With r²SCAN, we obtain for Mn$_{3}$P (I$\bar{4}$) (+0.8% uniaxial strain along [001]) (remark: doubtful) a strain energy per atom of 0.517 meV atom⁻¹ and a σ (uniaxial, tension positive) of 1.571 GPa.

With rev-vdW-DF2, we obtain for Ag$_{2}$SnCl$_{6}$ (R$\bar{3}$) (-2% biaxial strain in the (0001) plane) a strain energy per atom of 4.108 meV atom⁻¹ and an average in-plane stress (σ$_{xx}$ + σ$_{yy}$)/2 (tensile > 0) of -1.208 GPa.

With PET-OMat-S (machine-learned potential), we obtain for Ni2Al3 (I4/mmm) (-2.4% uniaxial strain along [100]) a strain energy per atom of 1.018 meV atom⁻¹ and a σ (uniaxial, tension positive) of -1.093 GPa.

With SevenNet-l3i5 (machine-learned potential), we obtain for Y4AuAsSe2 (P2/m) (+1.6% uniaxial strain along [010], other dimensions held) a strain energy per atom of 1.976 meV atom⁻¹ and a σ (uniaxial, tension positive) of 1.535 GPa.

Calculations on MoCr2Ge (Ama2) (-2% biaxial strain in the (010) plane) with MACE-MPA-0 (machine-learned potential) yield a strain energy per atom of 12.46 meV atom⁻¹ and an average in-plane stress (σ$_{xx}$ + σ$_{yy}$)/2 (tensile > 0) of -7.873 GPa.

With r2SCAN+D3(BJ), we obtain for C$_{6}$H$_{14}$N$_{4}$O$_{6}$ (P2$_{1}$/c) (+1.5% biaxial strain in the (100) plane) a strain energy per atom of 0.270 meV atom⁻¹ and an average in-plane stress (σ$_{xx}$ + σ$_{yy}$)/2 (tensile > 0) of 0.401 GPa.

Calculations on V$_{5}$Al$_{4}$ (I4/mmm) (+1% biaxial strain in the (110) plane, other dimensions held) with MACE-MPA-0 (machine-learned potential) yield a strain energy per atom of 2.274 meV atom⁻¹ and an average in-plane stress (σ$_{xx}$ + σ$_{yy}$)/2 (tensile > 0) of 2.510 GPa.

Calculations on Sc3Hf2ZrRu3Ir3 (Imm2) (-2.25% biaxial strain in the (010) plane) with MACE-MPA-0 (machine-learned potential) yield a strain energy per atom of 17.75 meV atom⁻¹ and an average in-plane stress (σ$_{xx}$ + σ$_{yy}$)/2 (tensile > 0) of -7.747 GPa.

With r²SCAN, we obtain for WTiIr$_{2}$O$_{8}$ (Cmm2) (-0.5% biaxial strain in the (100) plane) a strain energy per atom of 1.111 meV atom⁻¹ and an average in-plane stress (σ$_{xx}$ + σ$_{yy}$)/2 (tensile > 0) of -2.912 GPa.

With PET-OMAD-S (machine-learned potential), we obtain for ScAuIn5 (P4/mmm) (-3% uniaxial strain along [001], other dimensions held) a strain energy per atom of 5.696 meV atom⁻¹ and a σ (uniaxial, tension positive) of -2.841 GPa.

With r²SCAN, we obtain for Lu$_{3}$AlO$_{6}$ (Cmc2$_{1}$) (+1.2% biaxial strain in the (100) plane) a strain energy per atom of 3.216 meV atom⁻¹ and an average in-plane stress (σ$_{xx}$ + σ$_{yy}$)/2 (tensile > 0) of 4.106 GPa.

With CHGNet 0.3.0 (machine-learned potential), we obtain for GdY$_{3}$Cu$_{2}$O$_{8}$ (Amm2) (+2% uniaxial strain along [010], other dimensions held) a strain energy per atom of 4.255 meV atom⁻¹ and a σ (uniaxial, tension positive) of 5.281 GPa.

Calculations on keatite (silicon dioxide) (P4$_{3}$2$_{1}$2) (+2.4% shear strain between [001] and [110]) with Vashishta (force field) yield a strain energy per atom of -0.551 meV atom⁻¹ and a shear component of the stress tensor of 0.252 GPa.

With MACE-MPA-0 (machine-learned potential), we obtain for V$_{3}$B$_{4}$ (Immm) (-3% uniaxial strain along [001]) a strain energy per atom of 14.76 meV atom⁻¹ and a σ (uniaxial, tension positive) of -18.14 GPa.

With MACE-MPA-0 (machine-learned potential), we obtain for CuNbO$_{3}$ (P2$_{1}$/c) (+1.6% biaxial strain in the (100) plane, other dimensions held) a strain energy per atom of 5.458 meV atom⁻¹ and an average in-plane stress (σ$_{xx}$ + σ$_{yy}$)/2 (tensile > 0) of 4.457 GPa.

Calculations on Nb$_{2}$MoO$_{8}$ (Cmm2) (-3.6% uniaxial strain along [010]) with WC yield a strain energy per atom of 17.14 meV atom⁻¹ and a σ (uniaxial, tension positive) of -10.53 GPa.